La$_{2}$AgSi$_{3}$ (P$\bar{6}$m2) by isotropic Eliashberg theory in PBEsol -> superconducting transition temperature from isotropic Eliashberg theory 6.6 K
CaY3C6 (R3c), spin-orbit: if heavy by isotropic Eliashberg theory in r²SCAN -> superconducting transition temperature from isotropic Eliashberg theory 27.5 K
Li2CuAlSi2 (P-4m2), spin-orbit: if heavy by isotropic Eliashberg theory in r²SCAN -> superconducting transition temperature from isotropic Eliashberg theory 0.1 K
ZrNbC$_{2}$ (P4/nmm), spin-orbit: if heavy by isotropic Eliashberg theory in r²SCAN -> superconducting transition temperature from isotropic Eliashberg theory 16.1 K
TaSi$_{2}$P$_{4}$ (R3m), spin-orbit: if heavy by Eliashberg theory (on r²SCAN's linear response, with PBEsol's spin-orbit correction) -> superconducting transition temperature from isotropic Eliashberg theory 5.9 K, anisotropic Eliashberg T$_{c}$ (r2SCAN, with any spin-orbit correction) 7.5 K, EPC constant λ 0.88, ω$_{log}$ (r2SCAN, with any SOC correction) 11.7 meV, Sommerfeld constant from r2SCAN with any spin-orbit coupling correction included 9.40 mJ/(mol K²), clean-limit λ$_{L}$ (r2SCAN, SOC-corrected where applicable) 127 nm
YMg$_{4}$Zr$_{4}$ (I4/mmm), spin-orbit: if heavy by isotropic Eliashberg theory in r²SCAN -> superconducting transition temperature from isotropic Eliashberg theory 3.1 K
Er$_{2}$Cu$_{2}$In (P4/mbm) by isotropic Eliashberg theory in r²SCAN -> superconducting transition temperature from isotropic Eliashberg theory 1.3 K
Hf$_{5}$NbN$_{6}$ (C2/m) by isotropic Eliashberg theory in r²SCAN -> superconducting transition temperature from isotropic Eliashberg theory 12.7 K
Hf3ON3 (I-43m), spin-orbit: if heavy by Eliashberg theory (on r²SCAN's linear response, with PBEsol's spin-orbit correction) -> superconducting transition temperature from isotropic Eliashberg theory 22.4 K, anisotropic Eliashberg T$_{c}$ (r2SCAN, with any spin-orbit correction) 24.5 K, EPC constant λ 1.36, ω$_{log}$ (r2SCAN, with any SOC correction) 20.4 meV, Sommerfeld constant from r2SCAN with any spin-orbit coupling correction included 8.76 mJ/(mol K²), clean-limit λ$_{L}$ (r2SCAN, SOC-corrected where applicable) 138 nm
LuPb3 (Pm-3m), spin-orbit: if heavy by Eliashberg theory (on r²SCAN's linear response, with PBEsol's spin-orbit correction) -> superconducting transition temperature from isotropic Eliashberg theory 5.5 K, anisotropic Eliashberg T$_{c}$ (r2SCAN, with any spin-orbit correction) 5.7 K, EPC constant λ 1.43, ω$_{log}$ (r2SCAN, with any SOC correction) 4.4 meV, Sommerfeld constant from r2SCAN with any spin-orbit coupling correction included 15.45 mJ/(mol K²), clean-limit λ$_{L}$ (r2SCAN, SOC-corrected where applicable) 58 nm
Mg3InB4 (P-6m2), spin-orbit: if heavy by isotropic Eliashberg theory in r²SCAN -> superconducting transition temperature from isotropic Eliashberg theory 0.3 K
LaY2Al9 (R-3m) by isotropic Eliashberg theory in r²SCAN -> superconducting transition temperature from isotropic Eliashberg theory 0.1 K
LaY$_{2}$Mg (R$\bar{3}$m), spin-orbit: if heavy by isotropic Eliashberg theory in r²SCAN -> superconducting transition temperature from isotropic Eliashberg theory 2.3 K
Ca4ZnSi7 (P-6m2) by isotropic Eliashberg theory in PBEsol -> superconducting transition temperature from isotropic Eliashberg theory 6.0 K
ScHf$_{3}$N$_{4}$ (Pm$\bar{3}$m) by isotropic Eliashberg theory in r²SCAN -> superconducting transition temperature from isotropic Eliashberg theory 5.0 K
Sr$_{2}$AlIrAsO$_{3}$ (P4/nmm), spin-orbit: if heavy by Eliashberg theory (on r²SCAN's linear response, with PBEsol's spin-orbit correction) -> superconducting transition temperature from isotropic Eliashberg theory 6.4 K, anisotropic Eliashberg T$_{c}$ (r2SCAN, with any spin-orbit correction) 6.7 K, EPC constant λ 1.10, ω$_{log}$ (r2SCAN, with any SOC correction) 8.3 meV, Sommerfeld constant from r2SCAN with any spin-orbit coupling correction included 6.56 mJ/(mol K²), clean-limit λ$_{L}$ (r2SCAN, SOC-corrected where applicable) 123 nm
TiWC$_{2}$ (R$\bar{3}$m) by isotropic Eliashberg theory in PBEsol -> superconducting transition temperature from isotropic Eliashberg theory 8.2 K
Cu2Ge (Pnma) by isotropic Eliashberg theory in r²SCAN -> superconducting transition temperature from isotropic Eliashberg theory 1.4 K
YPtSi$_{3}$ (I4mm), spin-orbit: if heavy by Eliashberg theory (on r²SCAN's linear response, with PBEsol's spin-orbit correction) -> superconducting transition temperature from isotropic Eliashberg theory 5.7 K, anisotropic Eliashberg T$_{c}$ (r2SCAN, with any spin-orbit correction) 6.3 K, EPC constant λ 0.78, ω$_{log}$ (r2SCAN, with any SOC correction) 15.3 meV, Sommerfeld constant from r2SCAN with any spin-orbit coupling correction included 6.28 mJ/(mol K²), clean-limit λ$_{L}$ (r2SCAN, SOC-corrected where applicable) 54 nm
BaZnGe$_{3}$ (I4mm) by isotropic Eliashberg theory in r²SCAN -> superconducting transition temperature from isotropic Eliashberg theory 1.8 K
Au$_{4}$Be$_{3}$ (I4/mmm), spin-orbit: if heavy by Eliashberg theory (on r²SCAN's linear response, with PBEsol's spin-orbit correction) -> superconducting transition temperature from isotropic Eliashberg theory 2.4 K, anisotropic Eliashberg T$_{c}$ (r2SCAN, with any spin-orbit correction) 2.5 K, EPC constant λ 0.67, ω$_{log}$ (r2SCAN, with any SOC correction) 11.1 meV, Sommerfeld constant from r2SCAN with any spin-orbit coupling correction included 6.44 mJ/(mol K²), clean-limit λ$_{L}$ (r2SCAN, SOC-corrected where applicable) 32 nm
Ac$_{2}$Rh$_{3}$PdGe$_{4}$ (P$\bar{4}$m2) by isotropic Eliashberg theory in r²SCAN -> superconducting transition temperature from isotropic Eliashberg theory 3.7 K
Nb$_{2}$ReB$_{2}$ (P4/mbm) by isotropic Eliashberg theory in PBEsol -> superconducting transition temperature from isotropic Eliashberg theory 0.6 K
Ni$_{3}$ZnN (Pm$\bar{3}$m), spin-orbit: if heavy by isotropic Eliashberg theory in r²SCAN -> superconducting transition temperature from isotropic Eliashberg theory 10.0 K [experiment: superconducting temperature 3 K (cubic anti-perovskite)]